Computed values

| Formula | Case | Theory | Remark | Quadrupole interaction constant C_Q of the ⁷¹Ga nucleus [MHz] |
|---|---|---|---|---|
| amorphous InGaZnO4 quenched at 3 K/ps | Ga atom (bonded to 4 O; 2.83 Å from the defect) at interstitial H (charge -1; as H on metal; nearest metals In at 1.8 Å, Ga at 1.9 Å, Ga at 2.5 Å, Ga at 2.8 Å and In at 3.8 Å) | HSE06 on r2SCAN geometries | such values missed their lab check; a learned potential made the glass; usually not the lowest form at this charge; includes a lasting rearrangement of the glass | 16.3 |